DFT results

Formula & Symmetry & Case & Functional & Distance from the Nb atom to its nearest neighbour, C (charge +3) [Å] & Displacement of the Nb atom from the lattice site (charge +3) [Å] & Distance from the Nb atom to its nearest neighbour, C (charge +2) [Å] & Displacement of the Nb atom from the lattice site (charge +2) [Å] & Distance from the Nb atom to its nearest neighbour, Si (charge +1) [Å] & Displacement of the Nb atom from the lattice site (charge +1) [Å] \\
\hline
3C-silicon carbide & #216 & point defect $\mathrm{Nb_{C}}$ & DD-RSH-CAM & 2.11 & 1.35 & 2.25 & 1.13 & 2.29 & 0.98 \\